Computed values

Calculations on MnFeNiAs in #63 with r²SCAN (remark: the magnetic order is undecided) yield a magnetic moment per atom of 0.85 μ_B/atom.
With r²SCAN, we obtain for RbLiP2O6 in #5 a magnetic moment per atom of 0.00 μ_B/atom.
Calculations on AgInGeS4 in #82 with r2SCANh yield a magnetic moment per atom of 0.00 μ_B/atom.
With GGA-PBE, we obtain for Ta4W3Os2 in #12 a magnetic moment per atom of 0.00 μ_B/atom.
Calculations on RbF (rubidium fluoride) in #221 with GGA-PBE yield a magnetic moment per atom of 0.00 μ_B/atom.
With r2SCAN+U, we obtain for Na4FeO4 (sodium ferrate(IV)) in #15 a magnetic moment per atom of 0.44 μ_B/atom.
Calculations on HgF2 (mercury difluoride) in #194 with GGA-PBE yield a magnetic moment per atom of 0.00 μ_B/atom.
Calculations on TaW2 in #227 with GGA-PBE yield a magnetic moment per atom of 0.00 μ_B/atom.